{"formula": "6H-SiC", "case": "-0.5% uniaxial strain along [11-20]", "xc": "PBE", "mean transverse normal strain [%]": 0.070}
{"formula": "rhombohedral vanadium cobalt nickel silicide VCoNiSi₃", "sg": "No. 160", "case": "+2.4% uniaxial strain along [0001]", "xc": "r²SCAN", "mean transverse normal strain [%]": -0.560}
{"formula": "trigonal thallium vanadium oxide Tl₄V₂O₇", "sg": "No. 164", "case": "+2% uniaxial strain along [1-100]", "xc": "PBE", "mean transverse normal strain [%]": -0.652}
{"formula": "NaNbN2", "sg": "R-3m", "case": "-1% uniaxial strain along [1-100]", "xc": "r²SCAN", "mean transverse normal strain [%]": 0.176}
{"formula": "MgGeN2", "sg": "P3m1", "case": "+3% uniaxial strain along [0001]", "xc": "r²SCAN", "mean transverse normal strain [%]": -0.474}
{"formula": "breithauptite (NiSb)", "case": "+1% uniaxial strain along [0001]", "xc": "r²SCAN", "mean transverse normal strain [%]": -0.257}
{"formula": "tetragonal Mg₂SSe", "sg": "No. 115", "case": "+1.6% uniaxial strain along [001]", "xc": "PBEsol", "mean transverse normal strain [%]": -0.661}
{"formula": "rhombohedral BaTiO₃", "case": "-1.6% uniaxial strain along [0001]", "xc": "PBEsol", "mean transverse normal strain [%]": 0.203}
{"formula": "trigonal barium lanthanum iron oxide Ba₂LaFe₃O₉", "sg": "No. 164", "case": "-2% uniaxial strain along [11-20]", "xc": "LDA", "mean transverse normal strain [%]": 0.526}
{"formula": "tetragonal tin antimonide SnSb", "sg": "No. 123", "case": "-0.75% uniaxial strain along [110]", "xc": "PBE", "mean transverse normal strain [%]": 0.326}
{"formula": "trigonal SiGe₇", "sg": "No. 156", "case": "-3% uniaxial strain along [0001]", "xc": "PBEsol", "mean transverse normal strain [%]": 0.606}
{"formula": "trigonal chromium hafnium niobium nitride CrHf₄NbN₆", "sg": "No. 164", "case": "+1.2% uniaxial strain along [0001]", "xc": "PBEsol", "mean transverse normal strain [%]": -0.383}
{"formula": "In2Ga2SeTe3", "sg": "Fmm2", "case": "+4.5% uniaxial strain along [010]", "xc": "PBE", "mean transverse normal strain [%]": -0.861}
{"formula": "hexagonal AlBNP", "sg": "No. 187", "case": "-3% uniaxial strain along [11-20]", "xc": "PBE+D3(BJ)", "mean transverse normal strain [%]": 0.500}
{"formula": "tetragonal copper thallium indium selenide Cu₂TlInSe₄", "sg": "No. 82", "case": "+1.2% uniaxial strain along [001]", "xc": "PBE", "mean transverse normal strain [%]": -0.468}
{"formula": "hexagonal tungsten molybdenum nitride W₃Mo₅N₈", "sg": "No. 187", "case": "-0.75% uniaxial strain along [0001]", "xc": "r²SCAN", "mean transverse normal strain [%]": 0.187}